amorphous InGaZnO4 (a-InGaZnO4), O atom (bonded to 1 In, 1 Ga and 2 Zn; 3.49 Å from the defect) at an O vacancy holding one H (charge -1; as H on metal; the missing O was bonded to 2 In and 1 Zn; nearest metals In at 2.0 Å, In at 2.1 Å, Zn at 2.4 Å, Ga at 2.8 Å and Ga at 2.9 Å)
functional: LAK on r2SCAN geometries
remark: such values missed their lab check; a learned potential made the glass; metals trap two of the electrons, and in HSE06 such forms are almost never as stable as charge +1
quadrupole coupling C_Q of ¹⁷O: 1.55 MHz